[r2SCAN meta-GGA] LuAg(CO3)2 in C2/c: field gradient Vzz (Ag) = -14.6 ×10²¹ V/m², field gradient's asymmetry (Ag) = 0.50, field gradient Vzz (Lu) = 8.43 ×10²¹ V/m², field gradient's asymmetry (Lu) = 0.10, quadrupole coupling size (Lu) = 712 MHz, highest NQR line (Lu) = 152 MHz
[r2SCAN+rVV10] Cs3Ho3NpS8 in R-3m: field gradient Vzz (Cs) = -15.5 ×10²¹ V/m², field gradient's asymmetry (Cs) = 0.50, quadrupole coupling size (Cs) = 1.29 MHz, highest NQR line (Cs) = 0.269 MHz
[r2SCAN+rVV10] K3SbS3 in P213: field gradient Vzz (Sb) = -26.5 ×10²¹ V/m², field gradient's asymmetry (Sb) = 0.00, quadrupole coupling size (Sb) = 348 MHz, highest NQR line (Sb) = 104 MHz, field gradient Vzz (S) = 14.3 ×10²¹ V/m², field gradient's asymmetry (S) = 0.11
[r2SCAN+U] YbCu2Mo3O12 in P21/m: field gradient Vzz (Cu) = -9.60 ×10²¹ V/m², field gradient's asymmetry (Cu) = 0.73, quadrupole coupling size (Cu) = 51.1 MHz, highest NQR line (Cu) = 27.7 MHz
[r2SCAN meta-GGA] Ca4Ag2AuIn in R-3m: field gradient Vzz (In) = -1.51 ×10²¹ V/m², field gradient's asymmetry (In) = 0.00, quadrupole coupling size (In) = 28.2 MHz, highest NQR line (In) = 4.70 MHz
[r2SCAN+U+rVV10] Tl3AgMn2Cl8 in P-3m1: field gradient Vzz (Ag) = -3.02 ×10²¹ V/m², field gradient's asymmetry (Ag) = 0.00, field gradient Vzz (Mn) = -3.23 ×10²¹ V/m², field gradient's asymmetry (Mn) = 0.00, quadrupole coupling size (Mn) = 25.8 MHz, highest NQR line (Mn) = 7.73 MHz
[r2SCAN meta-GGA] Eu2GaO3F in P4/nmm: field gradient Vzz (Ga) = 3.61 ×10²¹ V/m², field gradient's asymmetry (Ga) = 0.00, quadrupole coupling size (Ga) = 14.9 MHz, highest NQR line (Ga) = 7.46 MHz, field gradient Vzz (F) = -0.74 ×10²¹ V/m², field gradient's asymmetry (F) = 0.00
[r2SCAN meta-GGA] Y2CoSn3 in Cm: field gradient Vzz (Co) = -2.03 ×10²¹ V/m², field gradient's asymmetry (Co) = 0.76, quadrupole coupling size (Co) = 20.6 MHz, highest NQR line (Co) = 4.14 MHz
[r2SCAN meta-GGA] Cu7Ag in C2/m: field gradient Vzz (Ag) = 0.75 ×10²¹ V/m², field gradient's asymmetry (Ag) = 0.25
[r2SCAN meta-GGA] ScRuSbO6 in P42nm: field gradient Vzz (Sc) = 2.49 ×10²¹ V/m², field gradient's asymmetry (Sc) = 0.13, quadrupole coupling size (Sc) = 13.2 MHz, highest NQR line (Sc) = 2.83 MHz, field gradient Vzz (Ru) = 17.8 ×10²¹ V/m², field gradient's asymmetry (Ru) = 0.19
[r2SCAN+rVV10] C15H17F2NO in P-1: field gradient Vzz (O) = -19.3 ×10²¹ V/m², field gradient's asymmetry (O) = 0.68, quadrupole coupling size (O) = 11.9 MHz, highest NQR line (O) = 3.33 MHz, field gradient Vzz (N) = -11.9 ×10²¹ V/m², field gradient's asymmetry (N) = 0.04
[r2SCAN+U] Sr4CoHfO8 in Cmmm: field gradient Vzz (Co) = 13.0 ×10²¹ V/m², field gradient's asymmetry (Co) = 0.93, quadrupole coupling size (Co) = 132 MHz, highest NQR line (Co) = 25.6 MHz, field gradient Vzz (Hf) = -10.7 ×10²¹ V/m², field gradient's asymmetry (Hf) = 0.04
[r2SCAN meta-GGA] Sr3Ag2Au in Cmmm: field gradient Vzz (Ag) = -0.49 ×10²¹ V/m², field gradient's asymmetry (Ag) = 0.26
[r2SCAN meta-GGA] BaAgPdF6 in P1: field gradient Vzz (Ag) = 1.20 ×10²¹ V/m², field gradient's asymmetry (Ag) = 0.79, field gradient Vzz (Ba) = 3.86 ×10²¹ V/m², field gradient's asymmetry (Ba) = 0.52, quadrupole coupling size (Ba) = 22.0 MHz, highest NQR line (Ba) = 11.5 MHz
[r2SCAN meta-GGA] Sr2CeTcO6 in P21/c: field gradient Vzz (Sr) = -4.66 ×10²¹ V/m², field gradient's asymmetry (Sr) = 0.33, quadrupole coupling size (Sr) = 34.4 MHz, highest NQR line (Sr) = 5.68 MHz, field gradient Vzz (Tc) = 0.62 ×10²¹ V/m², field gradient's asymmetry (Tc) = 0.35
[r2SCAN meta-GGA] Li2PdO2 in Immm: field gradient Vzz (Li) = -0.28 ×10²¹ V/m², field gradient's asymmetry (Li) = 0.04, quadrupole coupling size (Li) = 0.275 MHz, highest NQR line (Li) = 0.137 MHz, field gradient Vzz (O) = -9.31 ×10²¹ V/m², field gradient's asymmetry (O) = 0.25
[r2SCAN meta-GGA] Li2ZnN2H2 in Pbcn: field gradient Vzz (Zn) = -3.95 ×10²¹ V/m², field gradient's asymmetry (Zn) = 0.00, quadrupole coupling size (Zn) = 11.6 MHz, highest NQR line (Zn) = 3.49 MHz, field gradient Vzz (N) = 4.95 ×10²¹ V/m², field gradient's asymmetry (N) = 0.99
[r2SCAN meta-GGA] TaMn2FeC in P4/mmm: field gradient Vzz (Ta) = -2.17 ×10²¹ V/m², field gradient's asymmetry (Ta) = 0.00, quadrupole coupling size (Ta) = 167 MHz, highest NQR line (Ta) = 35.7 MHz, field gradient Vzz (Mn) = -2.82 ×10²¹ V/m², field gradient's asymmetry (Mn) = 0.02
[r2SCAN+rVV10] Tl3Mn2HfTe6 in C2/m: field gradient Vzz (Mn) = -0.22 ×10²¹ V/m², field gradient's asymmetry (Mn) = 0.31, quadrupole coupling size (Mn) = 1.77 MHz, highest NQR line (Mn) = 0.522 MHz, field gradient Vzz (Hf) = 1.08 ×10²¹ V/m², field gradient's asymmetry (Hf) = 0.10
[r2SCAN+rVV10] Rb3N2F9 in P321: field gradient Vzz (N) = -12.8 ×10²¹ V/m², field gradient's asymmetry (N) = 0.00, quadrupole coupling size (N) = 6.31 MHz, highest NQR line (N) = 4.73 MHz
[r2SCAN+U] tetragonal spinel NiRh2O4: field gradient Vzz (Ni) = -5.91 ×10²¹ V/m², field gradient's asymmetry (Ni) = 0.25, quadrupole coupling size (Ni) = 23.1 MHz, highest NQR line (Ni) = 11.7 MHz, field gradient Vzz (Rh) = -2.88 ×10²¹ V/m², field gradient's asymmetry (Rh) = 0.42
[r2SCAN meta-GGA] YIrF7 in P21/c: field gradient Vzz (Y) = -3.88 ×10²¹ V/m², field gradient's asymmetry (Y) = 0.58
[r2SCAN meta-GGA] La2Ag3In4Al in P-4m2: field gradient Vzz (La) = 6.01 ×10²¹ V/m², field gradient's asymmetry (La) = 0.45, quadrupole coupling size (La) = 29.9 MHz, highest NQR line (La) = 6.28 MHz, field gradient Vzz (Al) = -1.35 ×10²¹ V/m², field gradient's asymmetry (Al) = 0.00
[r2SCAN+rVV10] C11H7NO2 in P-1: field gradient Vzz (N) = -8.10 ×10²¹ V/m², field gradient's asymmetry (N) = 0.19, quadrupole coupling size (N) = 4.01 MHz, highest NQR line (N) = 3.19 MHz
[r2SCAN+rVV10] CdIn4As4S in R3m: field gradient Vzz (Cd) = -6.85 ×10²¹ V/m², field gradient's asymmetry (Cd) = 0.00, field gradient Vzz (S) = 2.58 ×10²¹ V/m², field gradient's asymmetry (S) = 0.00, quadrupole coupling size (S) = 4.34 MHz, highest NQR line (S) = 2.17 MHz
[r2SCAN+rVV10] C8H8AgF3N4O3S in P-1: field gradient Vzz (Ag) = -15.9 ×10²¹ V/m², field gradient's asymmetry (Ag) = 0.27, field gradient Vzz (S) = 2.84 ×10²¹ V/m², field gradient's asymmetry (S) = 0.21, quadrupole coupling size (S) = 4.76 MHz, highest NQR line (S) = 2.40 MHz
[r2SCAN meta-GGA] Zn28In in I-43m: field gradient Vzz (In) = 0.00 ×10²¹ V/m²
[r2SCAN meta-GGA] MgZr4Rh in P4/mmm: field gradient Vzz (Mg) = -0.39 ×10²¹ V/m², field gradient's asymmetry (Mg) = 0.00, quadrupole coupling size (Mg) = 1.88 MHz, highest NQR line (Mg) = 0.564 MHz, field gradient Vzz (Rh) = -4.42 ×10²¹ V/m², field gradient's asymmetry (Rh) = 0.00
[r2SCAN meta-GGA] Pd8Al2Si in C2/m: field gradient Vzz (Al) = 1.46 ×10²¹ V/m², field gradient's asymmetry (Al) = 0.13, quadrupole coupling size (Al) = 5.16 MHz, highest NQR line (Al) = 1.54 MHz, field gradient Vzz (Si) = -1.13 ×10²¹ V/m², field gradient's asymmetry (Si) = 0.55
[r2SCAN meta-GGA] Ba3Au3Zn2 in Cmcm: field gradient Vzz (Zn) = 6.68 ×10²¹ V/m², field gradient's asymmetry (Zn) = 0.10, quadrupole coupling size (Zn) = 19.7 MHz, highest NQR line (Zn) = 5.90 MHz
[r2SCAN+U+rVV10] Rb2LiVBr6 in C2/m: field gradient Vzz (Rb) = 1.59 ×10²¹ V/m², field gradient's asymmetry (Rb) = 0.15, quadrupole coupling size (Rb) = 5.12 MHz, highest NQR line (Rb) = 2.57 MHz, field gradient Vzz (Li) = 0.025 ×10²¹ V/m², field gradient's asymmetry (Li) = 0.07
[r2SCAN+U] CuSe2O5 in Pbcn: field gradient Vzz (Cu) = 24.1 ×10²¹ V/m², field gradient's asymmetry (Cu) = 0.03, quadrupole coupling size (Cu) = 128 MHz, highest NQR line (Cu) = 64.1 MHz, field gradient Vzz (Se) = -36.8 ×10²¹ V/m², field gradient's asymmetry (Se) = 0.48